First-principles data

potassium monofluorocarbonate [P-42<sub>1</sub>m]
functional: r²SCAN
theoretical density: 2.41 g/cm3
formation energy ΔE<sub>cp</sub> relative to the most competing phases: 40 meV/atom
cohesive energy: 4.96 eV atom⁻¹

Pb<sub>2</sub>PuO<sub>4</sub> [P4/nmm]
functional: r²SCAN+rVV10
theoretical density: 10.16 g/cm3
formation energy ΔE<sub>cp</sub> relative to the most competing phases: 23 meV/atom
cohesive energy: 5.30 eV atom⁻¹

H<sub>5</sub>B<sub>7</sub>O<sub>8</sub> [C2]
functional: GGA-PBE
theoretical density: 0.81 g/cm3
cohesive energy: 5.57 eV atom⁻¹

Be<sub>4</sub>BP [I4<sub>1</sub>/amd]
functional: r²SCAN+rVV10
theoretical density: 2.25 g/cm3
cohesive energy: 4.37 eV atom⁻¹
DOS(E<sub>F</sub>): 0.009 per eV per atom